Simulation summary

Formula, Case, Functional, Remark, Result
the reaction Al(Me-amd)I2* → Al(Me-amd)I* + I* on Al-terminated NiAl(100), "Me-amd: N,N'-dimethylacetamidinate", RPBE//rev-vdW-DF2, this method puts whole depositions too far uphill; a bond is so stretched that an adsorbate may be little more than its pieces, reaction energy (each species adsorbed separately) -0.62 eV
the reaction HCOOH* + F* → HCOO* + HF* on Ru(0001) precovered with 11.8 F per nm², 1.02 nm² cell, rev-vdW-DF2, not checked against measurements; an adsorbed state may be short-lived, reaction energy (each species adsorbed separately) -0.12 eV
N2H4* → 2 NH2* on F-precovered Ir(111) (7.8 F/nm²), cell cross-section 1.03 nm^2, optB88-vdW//rev-vdW-DF2, not checked against measurements, reaction energy (each species adsorbed separately) -0.09 eV
elementary step CH2CHCCH* + * → CH2CHCC* + H* on Ni2Al3(10-11) with Al termination, -, r2SCAN+rVV10//rev-vdW-DF2, not checked against measurements, reaction energy (each species adsorbed separately) 0.37 eV
reaction CuI* + H* → Cu* + HI* on Al/Cu-terminated η2-CuAl(001) (axes b < c < a), -, optB88-vdW//rev-vdW-DF2, this method puts whole depositions too far uphill, reaction energy (each species adsorbed separately) 2.08 eV
otherwise adsorbate-free Si(001)-(2×1), "reaction NH2* → NH* + H* (decomposition of an adsorbed fragment; the group's H moves to a surface Si atom that is two bonds from its site, and its N atom bonds to a surface Si atom that is bonded to its site) at the two atoms of one dimer (Si-NH2 and Si-H), periodic surface cell, 2.36 nm²", RPBE//r2SCAN+rVV10, not checked against measurements, "reaction energy 0.86 eV; reaction energy (to the product, at the best site found) 0.10 eV"
the reaction H2O* + F* → HF* + OH* on Rh(111) precovered with 11.9 F per nm², 1.01 nm² cell, rev-vdW-DF2, not checked against measurements; an adsorbed state may be short-lived, reaction energy (each species adsorbed separately) -0.35 eV
reaction Al(N(CH3)2)F2* → Al(N(CH3)2)F* + F* on Al-terminated D023-ZrAl3(110), -, RPBE//rev-vdW-DF2, this method puts whole depositions too far uphill, reaction energy (each species adsorbed separately) 0.21 eV